Simulation summary

Zn2HgBiI3 (zinc mercury bismuth iodide) (Pm) was studied in GW (G0W0@HSE06), where its calculated bandgap energy equals 1.53 eV.

Within HSE06, Te substituting for Sb in Sc2AsSb (P63/mmc) (1 in 8) (remark: doubtful: it includes the strain energy of another functional's geometry) is found to have a substitutional energy of -0.92 eV.